gas-phase dissociation ZnCl(hfac) → Zn(hfac) + Cl, hfac: hexafluoroacetylacetonato | B2GP-PLYP-D3(BJ)//ωB97X-D3(BJ) (remark: not checked against measurements) | energy required to break the bond at T = 0 K 4.38 eV
dissociation of SiH2FBr into SiH2F and Br in the gas phase | r2SCAN-D4//ωB97X-D3(BJ) (remark: not checked against measurements) | energy required to break the bond at T = 0 K 4.07 eV
dissociation of HfFCl into HfCl and F in the gas phase | r2SCAN-D4//ωB97X-D3(BJ) (remark: not checked against measurements) | energy required to break the bond at T = 0 K 6.99 eV
gas-phase dissociation BMe2(OSiH3) → BMe(OSiH3) + CH3 | B2GP-PLYP-D3(BJ)//ωB97X-D3(BJ) (remark: not checked against measurements) | energy required to break the bond at T = 0 K 4.25 eV
dissociation of NbCl5(CO) into NbCl4(CO) and Cl in the gas phase | B2GP-PLYP-D3(BJ)//ωB97X-D3(BJ) (remark: not checked against measurements) | energy required to break the bond at T = 0 K 2.97 eV
gas-phase dissociation SeEt2 → SeEt + C2H5 | B2GP-PLYP-D3(BJ)//ωB97X-D3(BJ) (remark: not checked against measurements) | energy required to break the bond at T = 0 K 2.52 eV
the gas-phase dissociation PtO3 → PtO2 + O | B2GP-PLYP-D3(BJ)//ωB97X-D3(BJ) (remark: not checked against measurements) | energy required to break the bond at T = 0 K 2.06 eV
the gas-phase dissociation InF3(PMe3) → InF2(PMe3) + F | ωB97M-V//ωB97X-D3(BJ) (remark: not checked against measurements) | energy required to break the bond at T = 0 K 4.84 eV
the gas-phase dissociation SiEt3 → SiEt2 + C2H5 | B2GP-PLYP-D3(BJ)//ωB97X-D3(BJ) (remark: not checked against measurements) | energy required to break the bond at T = 0 K 2.52 eV
gas-phase dissociation NMe2 → NMe + CH3, parent molecule: dimethylaminyl radical | r2SCAN-D4//ωB97X-D3(BJ) (remark: not checked against measurements) | energy required to break the bond at T = 0 K 2.87 eV
the gas-phase dissociation AlMe2(CH2Ph) → AlMe(CH2Ph) + CH3 | PBE0-D3(BJ)//ωB97X-D3(BJ) (remark: not checked against measurements) | energy required to break the bond at T = 0 K 3.38 eV
the gas-phase dissociation TaF5(SMe2) → TaF5 + Me2S | PBE0-D3(BJ)//ωB97X-D3(BJ) (remark: not checked against measurements) | energy required to break the bond at T = 0 K 0.97 eV
unimolecular gas-phase decomposition of Ni(C2H4) to Ni + C2H4 | ωB97M-V//ωB97X-D3(BJ) (remark: not checked against measurements; unsure, as CCSD(T) disagrees) | energy required to break the bond at T = 0 K 1.06 eV
gas-phase dissociation SnCl4(NHMe2) → SnCl4 + HNMe2 | ωB97M-V//ωB97X-D3(BJ) (remark: not checked against measurements) | energy required to break the bond at T = 0 K 0.84 eV
gas-phase dissociation Mo(CO)4(SMe2) → Mo(CO)4 + Me2S | PBE0-D3(BJ)//ωB97X-D3(BJ) (remark: not checked against measurements) | energy required to break the bond at T = 0 K 1.47 eV
dissociation of TiF(OH)3 into Ti(OH)3 and F in the gas phase | CCSD(T)//ωB97X-D3(BJ) (remark: not checked against measurements) | energy required to break the bond at T = 0 K 5.84 eV
gas-phase dissociation IrMe2 → IrMe + CH3 | r2SCAN-D4//ωB97X-D3(BJ) (remark: not checked against measurements) | energy required to break the bond at T = 0 K 2.60 eV
removal of CO from gaseous Rh(SiH3)(CO) to leave Rh(SiH3) | CCSD(T)//ωB97X-D3(BJ) (remark: not checked against measurements; some of this molecule's thresholds have a large triples correction) | energy required to break the bond at T = 0 K 2.27 eV
gas-phase dissociation SeH(OEt) → SeH + OEt | CCSD(T)//ωB97X-D3(BJ) (remark: not checked against measurements; a structure keeps a stray imaginary mode) | energy required to break the bond at T = 0 K 2.20 eV
Ni + I dissociation channel of the isolated NiI molecule | r2SCAN-D4//ωB97X-D3(BJ) (remark: not checked against measurements; includes a large, rough spin-orbit shift; an electronic state is unsure) | energy required to break the bond at T = 0 K 2.81 eV
unimolecular gas-phase decomposition of Sr(O2CH) to Sr + O2CH | r2SCAN-D4//ωB97X-D3(BJ) (remark: not checked against measurements) | energy required to break the bond at T = 0 K 4.79 eV
gas-phase dissociation Si(CH2tBu)(OMe)3 → Si(OMe)3 + CH2tBu | PBE0-D3(BJ)//ωB97X-D3(BJ) (remark: not checked against measurements) | energy required to break the bond at T = 0 K 3.85 eV
gas-phase dissociation ZnEt2(NMe3) → ZnEt(NMe3) + C2H5 | r2SCAN-D4//ωB97X-D3(BJ) (remark: not checked against measurements) | energy required to break the bond at T = 0 K 2.63 eV
gas-phase dissociation AlMeI → AlMe + I | CCSD(T)//ωB97X-D3(BJ) (remark: not checked against measurements) | energy required to break the bond at T = 0 K 2.06 eV